First-principles data

Task: estimate the r²SCAN+rVV10 result for O* on Ge(100)-(2×1) (1 SH + 1 H per dimer, all SH on the same side of the row) (coverage 0.78 per nm²) (remark: a bond of the surface opens).
Answer: shortest O(adsorbate)-Ge(surface) bond length 1.79 Å